Task: estimate the HSE06 on r2SCAN geometries result for an O atom (bonded to 1 Ga and 3 Zn at 1.84 to 2.10 Å) in a-InGaZnO<sub>4</sub> cooled at a rate of 3 × 10¹² K/s (defect-free, quenched sample 3) (remark: such values missed their lab check; a learned potential made the glass).
Answer: ¹⁷O quadrupolar coupling constant C_Q -3.02 MHz